Computed values

orthorhombic O6 Pb1 Sr1 Ti2 (Pmm2), +1.2% uniaxial strain along [010] by PBE (remark: doubtful) → hole effective mass mh* harmonically averaged over directions 1.450 m0
orthorhombic In2 N5 Sc2 Y1 (Immm) by PBE (remark: doubtful) → hole effective mass mh* harmonically averaged over directions 0.479 m0
tetragonal Ag1 Lu1 S2 (I41/amd), -1.6% biaxial strain in the (100) plane by PBEsol → hole effective mass mh* harmonically averaged over directions 0.421 m0, E_strain 4.433 meV atom⁻¹, average in-plane stress (tensile positive) -2.299 GPa
tetragonal Al4 As2 P1 Sb1 (I-4) by PBEsol → hole effective mass mh* harmonically averaged over directions 0.245 m0
GaAlN2 (P3m1) by PBE → hole effective mass mh* harmonically averaged over directions 0.681 m0
AsTaO4 (Cmmm) by PBEsol → hole effective mass mh* harmonically averaged over directions 2.060 m0
hexagonal B2 N1 P1 (P-6m2) by BLYP+D3(BJ) → hole effective mass mh* harmonically averaged over directions 0.128 m0
tetragonal Mg2 Mn1 S3 (I-4m2) by PBEsol (remark: doubtful) → hole effective mass mh* harmonically averaged over directions 2.128 m0